Simulation summary

| compound | symmetry | functional | result |
|---|---|---|---|
| hexagonal LaNiSi | P-6m2 | r²SCAN | n(La 5d) per atom summed over filled states 2.2; EF-referenced center of mass of the occupied La 5d partial DOS -2.27 eV; n(La 4f) per atom summed over filled states 0.2; EF-referenced center of mass of the occupied La 4f partial DOS -1.45 eV; n(Ni 3d) per atom summed over filled states 8.9; EF-referenced center of mass of the occupied Ni 3d partial DOS -1.80 eV |
| hexagonal Zr₂CoPTe | P6₃/mmc | r²SCAN | n(Te 5s) per atom summed over filled states 1.7; EF-referenced center of mass of the occupied Te 5s partial DOS -12.28 eV; n(Te 5p) per atom summed over filled states 4.5; EF-referenced center of mass of the occupied Te 5p partial DOS -3.94 eV |
| Zr3NiPd3As4 | Pm | r²SCAN | n(Zr 4d) per atom summed over filled states 3.1; EF-referenced center of mass of the occupied Zr 4d partial DOS -2.93 eV; n(Ni 3d) per atom summed over filled states 8.9; EF-referenced center of mass of the occupied Ni 3d partial DOS -2.00 eV; n(Pd 4d) per atom summed over filled states 9.2; EF-referenced center of mass of the occupied Pd 4d partial DOS -3.82 eV |
| rhombohedral AgSn₂Te₄ | R-3m | r2SCAN+rVV10 | n(Ag 4d) per atom summed over filled states 9.8; EF-referenced center of mass of the occupied Ag 4d partial DOS -4.41 eV; n(Sn 5s) per atom summed over filled states 1.6; EF-referenced center of mass of the occupied Sn 5s partial DOS -7.09 eV; n(Sn 5p) per atom summed over filled states 2.2; n(Te 5s) per atom summed over filled states 1.8 |
| rhombohedral Al₃Sn(BO₃)₄ | R32 | r²SCAN | n(B 2p) per atom summed over filled states 1.0; VBM-referenced center of mass of the occupied B 2p partial DOS -6.90 eV; n(O 2p) per atom summed over filled states 5.0; VBM-referenced center of mass of the occupied O 2p partial DOS -5.15 eV |
| monoclinic tellurium tetrafluoride | C2/c | r2SCAN+rVV10 | n(Te 5s) per atom summed over filled states 1.6; VBM-referenced center of mass of the occupied Te 5s partial DOS -7.39 eV; n(Te 5p) per atom summed over filled states 1.5; VBM-referenced center of mass of the occupied Te 5p partial DOS -4.30 eV; n(F 2p) per atom summed over filled states 5.6; VBM-referenced center of mass of the occupied F 2p partial DOS -2.85 eV |
| rhombohedral Gd₃BiRh₄O₁₄ | R-3m | r²SCAN | n(Gd 5d) per atom summed over filled states 1.1; EF-referenced center of mass of the occupied Gd 5d partial DOS -4.26 eV; n(Gd 4f) per atom summed over filled states 7.1; EF-referenced center of mass of the occupied Gd 4f partial DOS -3.49 eV; n(Bi 6s) per atom summed over filled states 1.7; EF-referenced center of mass of the occupied Bi 6s partial DOS -9.06 eV |
| rhombohedral Ag₂Al₅ | R-3m | r²SCAN | n(Ag 4d) per atom summed over filled states 9.8; EF-referenced center of mass of the occupied Ag 4d partial DOS -5.85 eV; n(Al 3p) per atom summed over filled states 2.2; EF-referenced center of mass of the occupied Al 3p partial DOS -4.41 eV |
| monoclinic Tl₃AgF₆ | C2/m | r²SCAN | n(Tl 6s) per atom summed over filled states 1.5; VBM-referenced center of mass of the occupied Tl 6s partial DOS -3.52 eV; n(Tl 6p) per atom summed over filled states 0.5; VBM-referenced center of mass of the occupied Tl 6p partial DOS -4.25 eV; n(Ag 4d) per atom summed over filled states 9.9; VBM-referenced center of mass of the occupied Ag 4d partial DOS -0.96 eV |
| tetragonal Cs₈Au₅At | I-4 | r²SCAN | n(Cs 5p) per atom summed over filled states 6.0; EF-referenced center of mass of the occupied Cs 5p partial DOS -10.90 eV; n(Au 5d) per atom summed over filled states 10; EF-referenced center of mass of the occupied Au 5d partial DOS -4.27 eV; n(At 6p) per atom summed over filled states 5.7; EF-referenced center of mass of the occupied At 6p partial DOS -4.34 eV |
| ScZrRu2 | Fm-3m | r²SCAN | n(Sc 3d) per atom summed over filled states 1.8; EF-referenced center of mass of the occupied Sc 3d partial DOS -1.96 eV; n(Zr 4d) per atom summed over filled states 2.9; EF-referenced center of mass of the occupied Zr 4d partial DOS -2.33 eV; n(Ru 4d) per atom summed over filled states 7.5; EF-referenced center of mass of the occupied Ru 4d partial DOS -2.00 eV |
| rhombohedral HgMnI₂ | R-3m | r2SCAN+U+rVV10 | n(Hg 5d) per atom summed over filled states 10; VBM-referenced center of mass of the occupied Hg 5d partial DOS -4.34 eV; n(Mn 3d) per atom summed over filled states 5.2; VBM-referenced center of mass of the occupied Mn 3d partial DOS -4.08 eV; n(I 5p) per atom summed over filled states 5.5; VBM-referenced center of mass of the occupied I 5p partial DOS -2.30 eV |
| cubic MoCr₄Ga | F-43m | r²SCAN | n(Mo 4d) per atom summed over filled states 5.3; EF-referenced center of mass of the occupied Mo 4d partial DOS -2.59 eV; n(Cr 3d) per atom summed over filled states 5.2; EF-referenced center of mass of the occupied Cr 3d partial DOS -2.34 eV; n(Ga 4s) per atom summed over filled states 1.0; EF-referenced center of mass of the occupied Ga 4s partial DOS -7.96 eV |
| monoclinic LaCuTeS | P2₁/c | r²SCAN | n(La 5d) per atom summed over filled states 1.9; n(La 4f) per atom summed over filled states 0.2; VBM-referenced center of mass of the occupied La 4f partial DOS -2.08 eV; n(Cu 3d) per atom summed over filled states 9.8; VBM-referenced center of mass of the occupied Cu 3d partial DOS -2.41 eV; n(Te 5s) per atom summed over filled states 1.7 |
| AmCmV2O8 | I-4m2 | r²SCAN | n(Am 6d) per atom summed over filled states 1.1; VBM-referenced center of mass of the occupied Am 6d partial DOS -4.58 eV; n(Am 5f) per atom summed over filled states 6.1; VBM-referenced center of mass of the occupied Am 5f partial DOS -0.54 eV; number of electrons in occupied 6d states per curium atom 1.1; centroid of the occupied Cm 6d PDOS (VBM set to zero) -4.52 eV |
| tetragonal Ba₂AgZn₃Ga₄ | P-4m2 | r²SCAN | n(Ba 5p) per atom summed over filled states 6.0; EF-referenced center of mass of the occupied Ba 5p partial DOS -13.36 eV; n(Ag 4d) per atom summed over filled states 9.8; EF-referenced center of mass of the occupied Ag 4d partial DOS -5.08 eV; n(Zn 3d) per atom summed over filled states 10; EF-referenced center of mass of the occupied Zn 3d partial DOS -7.29 eV |
| cubic Ba₂MnScO₆ | Fm-3m | r2SCAN+U | n(Ba 5p) per atom summed over filled states 5.9; EF-referenced center of mass of the occupied Ba 5p partial DOS -10.00 eV; n(Mn 3d) per atom summed over filled states 4.8; EF-referenced center of mass of the occupied Mn 3d partial DOS -3.53 eV; n(Sc 3d) per atom summed over filled states 1.3; EF-referenced center of mass of the occupied Sc 3d partial DOS -2.43 eV |
| monoclinic La₇NiPt₄ | Cm | r²SCAN | n(Pt 5d) per atom summed over filled states 8.9; EF-referenced center of mass of the occupied Pt 5d partial DOS -3.70 eV |
| hawleyite (cadmium(II) sulfide) | - | r²SCAN | n(Cd 4d) per atom summed over filled states 10; VBM-referenced center of mass of the occupied Cd 4d partial DOS -7.54 eV; n(S 3p) per atom summed over filled states 5.2; VBM-referenced center of mass of the occupied S 3p partial DOS -1.96 eV |
| orthorhombic Y₃Pd₄In₄ | Immm | r²SCAN | n(Y 4d) per atom summed over filled states 1.9; EF-referenced center of mass of the occupied Y 4d partial DOS -2.31 eV; n(Pd 4d) per atom summed over filled states 9.3; EF-referenced center of mass of the occupied Pd 4d partial DOS -3.36 eV; n(In 5s) per atom summed over filled states 1.1; EF-referenced center of mass of the occupied In 5s partial DOS -5.94 eV |
| monoclinic Sc₂IrSi₂ | C2/m | r²SCAN | n(Sc 3d) per atom summed over filled states 1.9; EF-referenced center of mass of the occupied Sc 3d partial DOS -2.17 eV; n(Ir 5d) per atom summed over filled states 8.1; EF-referenced center of mass of the occupied Ir 5d partial DOS -3.65 eV; n(Si 3p) per atom summed over filled states 3.1; EF-referenced center of mass of the occupied Si 3p partial DOS -3.66 eV |
| rhombohedral Zn₂V₃O₈ | R-3m | r2SCAN+U | n(Zn 3d) per atom summed over filled states 9.9; VBM-referenced center of mass of the occupied Zn 3d partial DOS -5.44 eV; n(V 3d) per atom summed over filled states 2.9; VBM-referenced center of mass of the occupied V 3d partial DOS -3.42 eV; n(O 2p) per atom summed over filled states 5.0; VBM-referenced center of mass of the occupied O 2p partial DOS -3.82 eV |
| trigonal AgMgScF₆ | P-31c | r²SCAN | n(Ag 4d) per atom summed over filled states 10; VBM-referenced center of mass of the occupied Ag 4d partial DOS -0.54 eV; n(Sc 3d) per atom summed over filled states 1.0; VBM-referenced center of mass of the occupied Sc 3d partial DOS -4.81 eV; n(F 2p) per atom summed over filled states 5.7; VBM-referenced center of mass of the occupied F 2p partial DOS -4.14 eV |
| Y12Ni5In | Immm | r²SCAN | n(Y 4d) per atom summed over filled states 2.1; EF-referenced center of mass of the occupied Y 4d partial DOS -1.48 eV; n(Ni 3d) per atom summed over filled states 8.9; EF-referenced center of mass of the occupied Ni 3d partial DOS -2.04 eV; n(In 5s) per atom summed over filled states 1.2; EF-referenced center of mass of the occupied In 5s partial DOS -5.61 eV |
| C24H24B2O6 | P-1 | r2SCAN+rVV10 | n(O 2p) per atom summed over filled states 4.5; VBM-referenced center of mass of the occupied O 2p partial DOS -5.57 eV |
| monoclinic C₉H₁₅F₆N₃O₃PRe | P2₁ | r2SCAN+rVV10 | n(N 2p) per atom summed over filled states 3.7; VBM-referenced center of mass of the occupied N 2p partial DOS -5.24 eV; n(H 1s) per atom summed over filled states 0.6; VBM-referenced center of mass of the occupied H 1s partial DOS -5.52 eV; n(Re 5d) per atom summed over filled states 5.8; VBM-referenced center of mass of the occupied Re 5d partial DOS -1.68 eV |
| NaMnGeF5 | C2/c | r2SCAN+U | n(F 2p) per atom summed over filled states 5.7; VBM-referenced center of mass of the occupied F 2p partial DOS -4.13 eV |
| Sc4AuSnN2 | P-6m2 | r²SCAN | n(Sn 5p) per atom summed over filled states 2.9; EF-referenced center of mass of the occupied Sn 5p partial DOS -2.95 eV; n(N 2p) per atom summed over filled states 4.2; EF-referenced center of mass of the occupied N 2p partial DOS -4.19 eV |
| ScHfPd4Si2 | Amm2 | r²SCAN | n(Sc 3d) per atom summed over filled states 1.8; EF-referenced center of mass of the occupied Sc 3d partial DOS -2.28 eV; n(Hf 5d) per atom summed over filled states 2.9; EF-referenced center of mass of the occupied Hf 5d partial DOS -2.77 eV; n(Pd 4d) per atom summed over filled states 9.2; EF-referenced center of mass of the occupied Pd 4d partial DOS -3.98 eV |
| triclinic Sr₂PbSi₃O₉ | P-1 | r²SCAN | n(O 2p) per atom summed over filled states 5.2; VBM-referenced center of mass of the occupied O 2p partial DOS -2.19 eV |
| Pd3Au2In3 | P63/mcm | r²SCAN | n(In 5p) per atom summed over filled states 2.0; EF-referenced center of mass of the occupied In 5p partial DOS -3.44 eV |
| orthorhombic CaAu₂Ga₅ | Immm | r²SCAN | n(Au 5d) per atom summed over filled states 9.5; EF-referenced center of mass of the occupied Au 5d partial DOS -5.64 eV; n(Ga 4s) per atom summed over filled states 1.2; EF-referenced center of mass of the occupied Ga 4s partial DOS -6.44 eV; n(Ga 4p) per atom summed over filled states 2.2; EF-referenced center of mass of the occupied Ga 4p partial DOS -4.07 eV |